Compound & Symmetry & Case & Functional & Theoretical largest E$_{g}$ near the Fermi energy [eV] & Theoretical occupied-unoccupied gap [eV] \\
\hline
KGaCr2O8 & C2/m & S substituting for O (site 1 of 3), 1 in 24 & DD-r2SCANH & 3.801 & 3.801 \\